DFT results

According to MS2, AlVSc2N in P4/mmm has an average DOS within approximately ±0.2 eV of the Fermi level of 0.586 states/eV per atom, an electron spin polarization in an energy window around E_F of -12.01 % and a max. atomic spin moment m_s of 1.176 μ_B.